Simulation summary

elementary step CH2CH* → C2H2* + H* on the Si-terminated (011) surface of IrSi (axes b < a < c) by rev-vdW-DF2 (remark: this method missed its lab check) => activation barrier from the adsorbed reactant 1.05 eV
RuO(cymene) adsorbed on Ru(0001), cymene: p-cymene by rev-vdW-DF2 => net Bader charge on the adsorbate -0.38 e, work function change on adsorption (one adsorbate per 1.59 nm²) -1.09 eV, highest harmonic wavenumber of the adsorbate 3105 cm-1
beta-Ga2O3 in C2/m, interstitial F, charge -1 by r²SCAN => distance from F to Ga (the 2 nearest Ga) 1.95 Å, stretching force constant between F and Ga (the 2 nearest Ga) 6.2 eV/Å², distance from F to O (the nearest O) 2.27 Å, stretching force constant between F and O (the nearest O) 6.8 eV/Å², distance from F to O (the 2nd to 3rd nearest O) 2.35 Å, stretching force constant between F and O (the 2nd to 3rd nearest O) 6.0 eV/Å²
hexagonal BN, molybdenum in an interstitial position (Mo_i) by DD-RSH-CAM (remark: a lower state may be missing; this method missed its lab check on levels) => zero phonon line (hole capture at charge 0) 3.51 eV, relaxation energy (hole capture at charge 0) 0.31 eV, mean phonon energy (hole capture at charge 0) 139 meV, lower bound on the Huang Rhys factor (hole capture at charge 0) 2.2, classical barrier to nonradiative capture (hole capture at charge 0) 8.23 eV, emission peak if radiative (hole capture at charge 0) 3.20 eV
clean Si-Co-Si trilayer-terminated CoSi2(111), surface Si atom (bonded to H, 3 Co and 3 Si; level with the adsorbate-free surface's top heavy atom) beside reacted SiH3(NMe2) (split into C2H8NSi (on Co and Si) and H (on Co and Si)), θ = 0.91 nm⁻² by r2SCAN+rVV10 (remark: other products may be lower) => bond length Si-H 1.71 Å, shortest bond length Si-Co 2.20 Å, longest bond length Si-Co 2.24 Å, shortest bond length Si-Si 2.59 Å, longest bond length Si-Si 2.61 Å
otherwise H-covered Si(111), reaction SiHCl3(g) → SiCl3* + H* (dissociative adsorption) at two neighbouring top atoms (bare Si and bare Si), 1.15 nm² cell by RPBE//r2SCAN+rVV10 (remark: not checked against measurements) => adsorption energy before reaction (negative if bound) 0.22 eV, reaction energy (from the separated reactants to the product) -1.76 eV
Nb in Im-3m, #229, vacancy-mediated jump of one Cu solute atom into an adjacent vacant Nb site, jump vector (0.5, 0.5, 0.5) in fractional coordinates, jump length 2.86 Å by RPBE (remark: not checked against measurements) => energy barrier 0.78 eV
TiC in Fm-3m, #225, manganese diffusing interstitially by PBEsol on r2SCAN geometries (remark: not checked against measurements) => migration barrier (in all three dimensions) 0.31 eV, solution energy at the highest saddle (against bulk Mn) 6.63 eV
gas-phase reaction GeH3(NiPr2) → GeH3(NHiPr) + propene by CCSD(T)//PBE0-D3(BJ) (remark: not checked against measurements) => reaction enthalpy at 298 K 60.4 kJ/mol
amorphous phase of InGaZnO4 (270 K/ps quench), O atom (bonded to 1 In, 1 Ga and 1 Zn; to 2 In and 1 Ga without the defect; 2.46 Å from the defect) at an O vacancy holding one H (charge -1; as H on metal; the missing O was bonded to 2 In, 1 Ga and 1 Zn; nearest metals Ga at 1.8 Å, Zn at 1.9 Å, In at 2.3 Å, In at 3.5 Å and In at 3.6 Å) by r²SCAN (remark: such values missed their lab check; a learned potential made the glass; metals trap two of the electrons, and in HSE06 such forms are almost never as stable as charge +1; includes a lasting rearrangement of the glass) => quadrupole coupling C_Q of ¹⁷O 3.72 MHz, field-gradient asymmetry η 0.43
Zn at the fcc Cu Σ17(410)[001] symmetric tilt grain boundary, 1 solute atom per 0.79 nm² by RPBE (remark: only its sign in r2SCAN was checked against measurements) => Rice-Wang change in the work of separation per solute atom (negative if embrittling) (solute left where the cleavage finds it) -0.04 eV
CH3C(CH2)CH3 adsorbed on the Al/Co-terminated CoAl(110) surface by r2SCAN+rVV10//rev-vdW-DF2 (remark: the same calculation in rev-vdW-DF2 missed its lab check; the slab's lower magnetic state isn't used) => adsorption energy (negative if bound) -1.47 eV, formation energy (against CH4(g) and H2(g)) 2.23 eV
polar orthorhombic (Pca21) HfO2 with Si on 6.25% of the cation sites, with the dopants filling adjacent cation planes in turn, normal to the polar phase's c axis, stress-free, Hf30Si2O64 cell, single domain, axis 1 the long one and 3 along the polarization as counted from fluorite by r²SCAN (remark: not checked against measurements) => piezoelectric constant e33 -1.39 C/m², piezoelectric constant e31 -2.44 C/m², piezoelectric constant e32 -1.35 C/m², piezoelectric constant e15 -0.42 C/m², piezoelectric constant e24 0.50 C/m²
CH2CH adsorbed on Ir(111) precovered with 7.8 CH per nm², 1.03 nm² cell by r2SCAN+rVV10//rev-vdW-DF2 (remark: the same calculation in rev-vdW-DF2 missed its lab check on clean surfaces) => formation energy (against CH4(g) and H2(g)) 1.82 eV
WS2 (2H polytype, P63/mmc) containing 3.7×10²⁰ Ta atoms per cm³ on 2% of its W lattice sites, periodically doped bulk layered solid, neutral dopants, cell held at the pristine r2SCAN+rVV10 size and shape, no spin-orbit interaction by TASK on r2SCAN+rVV10 geometries (remark: not checked against measurements) => computed band gap of the undoped host 1.374 eV
amorphous In3GaZn2O8 capped with amorphous HfO2, added Ag atom (bonded to 3 O at 2.18 to 2.35 Å and 1 Zn at 2.59 Å; 0.5 Å into the amorphous In3GaZn2O8 from the interface) at interstitial Ag (charge +1; 0.5 Å into the amorphous In3GaZn2O8 from the interface) in a stack by HSE06 ΔSCF (remark: atoms' shifts narrowly missed their lab check; one small model of the interface; includes a wider rearrangement of the stack; atoms move off their sites) => difference of the Ag 3d binding energy from that of gaseous AgCl (the solid's counted from the valence band maximum of amorphous In3GaZn2O8, and the gas's from the vacuum level) -10.30 eV
conversion of H2O + Hf(OH)3(OAl(OH)2(H2O)) to Al(OH)3(H2O) + Hf(OH)4 in water, 1 M undissociated species in pure water, implicit solvent only by DLPNO-CCSD(T)/CBS//B3LYP-D4 plus ωB97M-V/SMD solvation (remark: checked against only a few measurements) => Gibbs energy of reaction at 25 °C 16.6 kJ/mol
gaseous PdS⁻, doublet, anion of: palladium monosulfide by ωB97X-D3(BJ) => Hirshfeld charge on the Pd atom -0.16 e, Hirshfeld charge on the S atom -0.84 e, Hirshfeld spin population on the Pd atom 0.35, Hirshfeld spin population on the S atom 0.65
isolated neutral Ca–Rh atom pair, lowest-energy electronic state found by scalar-relativistic r2SCAN => energy of the next electron configuration found above the lowest (2 Å apart) 0.33 eV
GaP, carbon at the gallium position (C_Ga), 1×10²⁰ cm⁻³ of defects in the +1 charge state, neglecting phonon-carrier scattering by PBEsol (partly with r2SCAN force constants) + T-matrix and Boltzmann transport (remark: the same calculation in r2SCAN missed its lab check on dopants that give free carriers; the defect's scattering is probably a little low) => mean phonon-defect scattering rate from the force-constant change alone (0.5 THz) 0.0033 ns⁻¹, mean phonon-defect scattering rate from the force-constant change alone (1 THz) 0.067 ns⁻¹, mean phonon-defect scattering rate from the force-constant change alone (1.5 THz) 0.62 ns⁻¹, mean phonon-defect scattering rate from the force-constant change alone (2 THz) 5.2 ns⁻¹, mean phonon-defect scattering rate from the force-constant change alone (3 THz) 50 ns⁻¹
SrTiO3 in Pm-3m, #221, cubic perovskite structure, in tension along [110], other stresses relaxed by RPBE (remark: in r2SCAN the structure is unstable, or nearly so, even before it's strained) => true tensile stress (at 15% tensile strain) 29.0 GPa, true tensile stress (at 17.5% tensile strain) 32.4 GPa, true tensile stress (at 20% tensile strain) 35.3 GPa, true tensile stress (at 22.5% tensile strain) 37.9 GPa, true tensile stress (at 25% tensile strain) 40.1 GPa, true tensile stress (at 27.5% tensile strain) 42.0 GPa
H-free amorphous silicon oxycarbide (9% C) with one extra Ru atom, charge: 0, configurational average over supercells by HSE06 on r2SCAN geometries (remark: not checked against measurements; the glass is a bond-switching model; an electronic state is unsure; a saddle is unconfirmed) => barrier to migrate 10 Å from its lowest site 2.98 eV
gas-phase reaction TeCl(NiPr2) → TeCl + NiPr2 by CCSD(T)//PBE0-D3(BJ) (remark: not checked against measurements; spin-orbit coupling is treated only roughly) => bond dissociation enthalpy at 298 K 200.7 kJ/mol
gaseous Rh(OMe), name: methoxorhodium by ωB97M-V//ωB97X-D3(BJ) (remark: not checked against measurements; a ground state's spin is unsure; spin-contaminated; not a one-electron transition, so may not be a spectrum's first strong band) => anion vertical detachment energy 1.02 eV
an adlayer of atomic Sc on Sc/Si-terminated ScSi(010) (axes c < a < b), 1.16 nm² cell by optB88-vdW//rev-vdW-DF2 (remark: not checked against measurements) => mean formation energy per adsorbate (0.9 per nm², against Sc(s)) 1.35 eV, mean formation energy per adsorbate (6.9 per nm², against Sc(s)) 0.23 eV
Zn in place of one Cu atom 1.0 Å below the Al-terminated θ-CuAl2(001) surface by BEEF-vdW on rescaled rev-vdW-DF2 geometries (remark: the same calculation in rev-vdW-DF2 missed its lab check on pure metals) => substitution energy (Zn taken from solid Zn, Cu returned to solid Cu) 0.50 eV, segregation energy (from the like site 3.5 Å deep, negative if this site is favored) -0.16 eV
a (111) superlattice of perovskite SrTiO3 and BaTiO3, 3 and 1 cation planes in turn, stress-free, space group Cm, pseudocubic axes a ≤ b ≤ c by r2SCAN+rVV10 (remark: not checked against measurements) => lattice constant a 3.923 Å, lattice constant b 3.924 Å, lattice constant c 3.926 Å, volume per formula unit 60.44 Å³, mean bond angle at the anions that join octahedra 175.3 degrees, largest deviation of a cell angle from 90° 0.1 degrees
CF3C(O)CC(CF3)O adsorbate on Rh(111) by rev-vdW-DF2 (remark: this method missed its lab check) => formation energy (against H2O(g), CH4(g), HF(g) and H2(g)) 9.01 eV
reaction Ti(C6H6)2(g) + AlH3(N(CH3)3)(g) → TiAl(s) + 11/6 C6H6(g) + N(CH3)3(g) + CH4(g) by optB88-vdW//rev-vdW-DF2 (remark: this method missed its lab check, putting depositions too far uphill) => electronic reaction energy -1.62 eV, reaction free energy with each gas at 1 bar (200 °C) -2.59 eV, reaction free energy with each gas at 1 bar (300 °C) -2.83 eV, reaction free energy with each gas at 1 bar (400 °C) -3.07 eV
perovskite compound SrZrO3, (110) epilayer, +2% equibiaxial strain, Pnma by DFT-LDA (remark: not checked against measurements) => strain energy relative to the stress-free cell 38.7 meV per formula unit, mean in-plane stress (positive if tensile) 4.9 GPa
isolated neutral Ca–La atom pair, lowest state found, referenced to the free atoms by scalar-relativistic Hartree-Fock (remark: not checked against measurements) => interaction energy (1.2 Å apart) 90.17 eV, interaction energy (1.3 Å apart) 63.94 eV, interaction energy (1.4 Å apart) 46.43 eV, interaction energy (1.5 Å apart) 34.28 eV, interaction energy (1.6 Å apart) 25.29 eV, interaction energy (1.8 Å apart) 13.69 eV
bare cubic TaN(100), distorted, surface Ta atom (bonded to 5 N, and to Si of the adsorbate; 0.6 Å below the adsorbate-free surface's top heavy atom) beside reacted SiHCl3 (split into Cl2HSi (on Ta) and Cl (on Ta)), coverage 0.65 per nm² by r2SCAN ΔSCF on r2SCAN+rVV10 geometries (remark: its lab check passed, but had no case like this; the thin slab distorts; the surface is metastable, as it has a lower form; the slab is probably too thin, so it may be 0.4 eV off; other products may be lower) => core-level Ta 4f7/2 binding-energy shift (relative to the substrate's own line) -0.40 eV, initial-state part of the Ta 4f7/2 shift (relative to the substrate's own line) -0.52 eV, final-state (screening) part of the Ta 4f7/2 shift (relative to the substrate's own line) 0.12 eV